Simulation summary

Task: estimate the optB88-vdW//rev-vdW-DF2 result for a layer of adsorbed SiH₃ on Si-terminated C49 TiSi₂(021) (lattice parameters a < c < b) (A = 1.36 nm²) (remark: not checked against measurements; the surface itself rearranges; at best metastable in rev-vdW-DF2).
Answer: E_f per adsorbate at 11.1 nm⁻² (average, referenced to SiH₄(g) and H₂(g)) 0.32 eV

Task: estimate the rev-vdW-DF2 result for adsorbed layer of P atoms on Co/Si-terminated CoSi₂(110) (A = 1.21 nm²) (remark: not checked against measurements).
Answer: E_f per adsorbate at 0.8 nm⁻² (average, referenced to PH₃(g) and H₂(g)) -1.08 eV, E_f per adsorbate at 2.5 nm⁻² (average, referenced to PH₃(g) and H₂(g)) -0.99 eV, E_f per adsorbate at 4.9 nm⁻² (average, referenced to PH₃(g) and H₂(g)) -0.93 eV, E_f per adsorbate at 9.9 nm⁻² (average, referenced to PH₃(g) and H₂(g)) -0.86 eV, E_f per adsorbate at 12.4 nm⁻² (average, referenced to PH₃(g) and H₂(g)) -0.75 eV and E_f per adsorbate at 14.8 nm⁻² (average, referenced to PH₃(g) and H₂(g)) -0.59 eV

Task: estimate the optB88-vdW//rev-vdW-DF2 result for CN adlayer on the Si-terminated TaSi₂ (101̄2) facet (A = 1.53 nm²) (remark: not checked against measurements; the surface itself rearranges; at best metastable in rev-vdW-DF2).
Answer: adlayer formation energy per adsorbate at 9.2 nm⁻², from CH₄(g), NH₃(g) and H₂(g) 2.29 eV

Task: estimate the r2SCAN+rVV10//rev-vdW-DF2 result for Mo adatoms on a Mo(321) slab (A = 1.11 nm²) (remark: not checked against measurements).
Answer: mean formation energy per adsorbate under Mo-rich conditions (μ_Mo of the bulk solid) at 0.9 nm⁻² 0.58 eV, mean formation energy per adsorbate under Mo-rich conditions (μ_Mo of the bulk solid) at 5.4 nm⁻² -0.03 eV, mean formation energy per adsorbate under Mo-rich conditions (μ_Mo of the bulk solid) at 10.8 nm⁻² 0.00 eV and mean formation energy per adsorbate under Mo-rich conditions (μ_Mo of the bulk solid) at 16.2 nm⁻² 0.00 eV

Task: estimate the rev-vdW-DF2 result for N(CH₃)₂-covered Sc/Si-terminated ScSi(010) (c < a < b setting) (A = 1.16 nm²) (remark: not checked against measurements).
Answer: adlayer formation energy per adsorbate at 0.9 nm⁻², from CH₄(g), NH₃(g) and H₂(g) 0.72 eV, adlayer formation energy per adsorbate at 1.7 nm⁻², from CH₄(g), NH₃(g) and H₂(g) 0.72 eV, adlayer formation energy per adsorbate at 2.6 nm⁻², from CH₄(g), NH₃(g) and H₂(g) 0.72 eV, adlayer formation energy per adsorbate at 3.4 nm⁻², from CH₄(g), NH₃(g) and H₂(g) 0.71 eV and adlayer formation energy per adsorbate at 5.2 nm⁻², from CH₄(g), NH₃(g) and H₂(g) 0.82 eV

Q: What does r2SCAN+rVV10//rev-vdW-DF2 give for an adlayer of BH on Ru(10-11) (0.93 nm² cell) (remark: lies above a mixture of thinner and denser layers in rev-vdW-DF2)?
A: The E_f per adsorbate at 19.4 nm⁻² (average, referenced to BH₃(g) and H₂(g)) is -1.88 eV.

Q: What does r2SCAN+rVV10//rev-vdW-DF2 give for O overlayer of adatoms on Si-terminated NiSi₂(111) (A = 1.15 nm²) (remark: not checked against measurements)?
A: The average formation energy per adsorbate at a coverage of 0.9 nm⁻², relative to gas-phase O₂ is -2.50 eV.

Q: What does rev-vdW-DF2 give for the NH₂ overlayer on NiSi(010) (mixed Ni/Si termination, b < a < c) (A = 1.16 nm²) (remark: not checked against measurements)?
A: The E_f per adsorbate at 0.9 nm⁻² (average, referenced to NH₃(g) and H₂(g)) is -0.97 eV, the E_f per adsorbate at 3.5 nm⁻² (average, referenced to NH₃(g) and H₂(g)) is -0.95 eV, the E_f per adsorbate at 5.2 nm⁻² (average, referenced to NH₃(g) and H₂(g)) is -0.90 eV, the E_f per adsorbate at 6.9 nm⁻² (average, referenced to NH₃(g) and H₂(g)) is -0.83 eV and the E_f per adsorbate at 7.8 nm⁻² (average, referenced to NH₃(g) and H₂(g)) is -0.72 eV.

Task: estimate the optB88-vdW//rev-vdW-DF2 result for a layer of CN adsorbed on the molybdenum/silicon-terminated (110) face of tetragonal-phase MoSi₂ (A = 1.25 nm²) (remark: not checked against measurements; the surface itself rearranges).
Answer: adlayer formation energy per adsorbate at 11.2 nm⁻², from CH₄(g), NH₃(g) and H₂(g) 2.92 eV, adlayer formation energy per adsorbate at 12.0 nm⁻², from CH₄(g), NH₃(g) and H₂(g) 3.05 eV and adlayer formation energy per adsorbate at 12.8 nm⁻², from CH₄(g), NH₃(g) and H₂(g) 3.14 eV

Q: What does optB88-vdW//rev-vdW-DF2 give for an adlayer of TaCp on N-terminated ε-TaN(10-11) (1.96 nm² cell) (remark: not checked against measurements; a forced packing, past saturation)?
A: The E_f per adsorbate at 4.6 nm⁻² (average, referenced to Ta(s), CH₄(g) and H₂(g)) is 4.55 eV and the E_f per adsorbate at 5.1 nm⁻² (average, referenced to Ta(s), CH₄(g) and H₂(g)) is 4.97 eV.

Task: estimate the rev-vdW-DF2 result for the MeCp/Ir(211) adlayer (A = 1.09 nm²) (remark: not checked against measurements).
Answer: E_f per adsorbate at 0.9 nm⁻² (average, referenced to CH₄(g) and H₂(g)) 3.53 eV, E_f per adsorbate at 1.8 nm⁻² (average, referenced to CH₄(g) and H₂(g)) 3.67 eV and E_f per adsorbate at 2.7 nm⁻² (average, referenced to CH₄(g) and H₂(g)) 3.94 eV

Q: What does optB88-vdW//rev-vdW-DF2 give for SiF(ads) on CoSi(100), mixed Co–Si termination (A = 1.17 nm²) (remark: not checked against measurements)?
A: The adlayer formation energy per adsorbate at 0.9 nm⁻², from HF(g), SiH₄(g) and H₂(g) is -1.39 eV, the adlayer formation energy per adsorbate at 3.4 nm⁻², from HF(g), SiH₄(g) and H₂(g) is -1.77 eV, the adlayer formation energy per adsorbate at 5.1 nm⁻², from HF(g), SiH₄(g) and H₂(g) is -1.72 eV, the adlayer formation energy per adsorbate at 6.8 nm⁻², from HF(g), SiH₄(g) and H₂(g) is -1.74 eV, the adlayer formation energy per adsorbate at 8.5 nm⁻², from HF(g), SiH₄(g) and H₂(g) is -1.73 eV and the adlayer formation energy per adsorbate at 10.2 nm⁻², from HF(g), SiH₄(g) and H₂(g) is -1.69 eV.

Q: What does optB88-vdW//rev-vdW-DF2 give for Rh adatoms on a Rh(111) slab (A = 1.01 nm²) (remark: not checked against measurements)?
A: The mean formation energy per adsorbate under Rh-rich conditions (μ_Rh of the bulk solid) at 1.0 nm⁻² is 1.47 eV and the mean formation energy per adsorbate under Rh-rich conditions (μ_Rh of the bulk solid) at 15.9 nm⁻² is -0.01 eV.

Q: What does optB88-vdW//rev-vdW-DF2 give for an adlayer of SiH3 on Ru/Si-terminated CsCl-type RuSi(110) (0.97 nm² cell) (remark: not checked against measurements; the surface itself rearranges)?
A: The E_f per adsorbate at 7.2 nm⁻² (average, referenced to SiH₄(g) and H₂(g)) is -0.72 eV and the E_f per adsorbate at 8.2 nm⁻² (average, referenced to SiH₄(g) and H₂(g)) is -0.41 eV.

Q: What does optB88-vdW//rev-vdW-DF2 give for CH₃C adlayer on the Al-terminated Al₃Ti (110) facet (A = 1.4 nm²) (remark: not checked against measurements)?
A: The E_f per adsorbate at 0.7 nm⁻² (average, referenced to CH₄(g) and H₂(g)) is 1.82 eV, the E_f per adsorbate at 2.9 nm⁻² (average, referenced to CH₄(g) and H₂(g)) is 1.86 eV, the E_f per adsorbate at 4.3 nm⁻² (average, referenced to CH₄(g) and H₂(g)) is 1.92 eV and the E_f per adsorbate at 5.0 nm⁻² (average, referenced to CH₄(g) and H₂(g)) is 1.99 eV.

Q: What does r2SCAN+rVV10//rev-vdW-DF2 give for SiCl/Cu(111) (A = 0.9 nm²) (remark: at best metastable in rev-vdW-DF2)?
A: The adlayer formation energy per adsorbate at 7.8 nm⁻², from SiH₄(g), HCl(g) and H₂(g) is -1.35 eV and the adlayer formation energy per adsorbate at 8.9 nm⁻², from SiH₄(g), HCl(g) and H₂(g) is -1.25 eV.

Task: estimate the optB88-vdW//rev-vdW-DF2 result for CHC(ads) on RuAl(110), mixed Al–Ru termination (A = 1.01 nm²) (remark: not checked against measurements; at best metastable in rev-vdW-DF2; a forced packing, past saturation).
Answer: E_f per adsorbate at 8.9 nm⁻² (average, referenced to CH₄(g) and H₂(g)) 3.22 eV

Q: What does optB88-vdW//rev-vdW-DF2 give for an adlayer of acac on Si-terminated PtSi(011) (axes b < a < c) (1.58 nm² cell, acac: acetylacetonate) (remark: not checked against measurements; lies above a mixture of thinner and denser layers in rev-vdW-DF2)?
A: The adlayer formation energy per adsorbate at 3.2 nm⁻², from CH₄(g), H₂O(g) and H₂(g) is 3.45 eV.

Q: What does RPBE//rev-vdW-DF2 give for an adlayer of NH on Si-terminated IrSi(011) (axes b < a < c) (A = 1.57 nm²) (remark: not checked against measurements; the surface itself rearranges)?
A: The E_f per adsorbate at 10.2 nm⁻² (average, referenced to NH₃(g) and H₂(g)) is 0.74 eV.

Q: What does r2SCAN+rVV10//rev-vdW-DF2 give for an adlayer of TiCp on Si-terminated TiSi(210) (axes b < c < a) (A = 1.95 nm²) (remark: not checked against measurements; the program warned about an electronic state)?
A: The E_f per adsorbate at 4.1 nm⁻² (average, referenced to Ti(s), CH₄(g) and H₂(g)) is 4.80 eV.

Task: estimate the optB88-vdW//rev-vdW-DF2 result for an adlayer of atomic H on Mo/N-terminated β-Mo2N(001) (1.08 nm² cell) (remark: not checked against measurements; at best metastable in rev-vdW-DF2).
Answer: average formation energy per adsorbate at a coverage of 16.7 nm⁻², relative to gas-phase H₂ -0.16 eV, average formation energy per adsorbate at a coverage of 20.4 nm⁻², relative to gas-phase H₂ -0.09 eV, average formation energy per adsorbate at a coverage of 22.2 nm⁻², relative to gas-phase H₂ -0.05 eV and average formation energy per adsorbate at a coverage of 23.1 nm⁻², relative to gas-phase H₂ -0.01 eV

Q: What does rev-vdW-DF2 give for SiH* on Si-terminated tetragonal WSi₂(112) (A = 1.24 nm²) (remark: not checked against measurements; at best metastable in rev-vdW-DF2)?
A: The E_f per adsorbate at 14.5 nm⁻² (average, referenced to SiH₄(g) and H₂(g)) is 0.14 eV.

Q: What does rev-vdW-DF2 give for I overlayer of adatoms on Si-terminated NbSi₂(101̄2) (A = 1.53 nm²) (remark: not checked against measurements; the surface itself rearranges)?
A: The average formation energy per adsorbate at a coverage of 6.5 nm⁻², relative to gas-phase I2 is -1.49 eV and the average formation energy per adsorbate at a coverage of 7.8 nm⁻², relative to gas-phase I2 is -1.27 eV.

Q: What does rev-vdW-DF2 give for Cl overlayer of adatoms on Si-terminated Mo₃Si(110) (A = 1.35 nm²) (remark: not checked against measurements; the surface itself rearranges)?
A: The average formation energy per adsorbate at a coverage of 10.3 nm⁻², relative to gas-phase Cl₂ is -1.67 eV and the average formation energy per adsorbate at a coverage of 11.8 nm⁻², relative to gas-phase Cl₂ is -1.51 eV.